In₅AlP₂As₄ in R3, No. 146 | LDA | m_h* (harmonic average over directions): 0.079 m₀
MgWS₄ in P2/c, No. 13, -4.5% biaxial strain in the (100) plane | GGA-PBEsol | strain energy E_s: 25.59 meV/atom | ⟨σ_∥⟩ (tension positive): -4.584 GPa
Sc2O2ClBr in P4mm | SOGGA | G_H: 22.35 GPa | Young's modulus (Voigt–Reuss–Hill average): 54.62 GPa | C11: 171.1 GPa | C12: 44.32 GPa | C13: 7.69 GPa
MgHg3Te4 in P-43m | LDA | volume per atom: 33.0 Å3/atom
IrPdCuGa in F-43m, -2% biaxial strain in the (001) plane | HSE (remark: without LO-TO splitting) | ω_max(Γ): 226 cm⁻¹
Cu2NbAs2 in P-3m1 | r2SCAN+D3(BJ)+SOC | volume per atom: 15.9 Å3/atom
CoAl2 in Cmcm | GGA-PBEsol | calculated band-gap energy: 0.00 eV
MgLaPt2Al2 in P-3m1 | HSE12s+SOC | calculated band-gap energy: 0.00 eV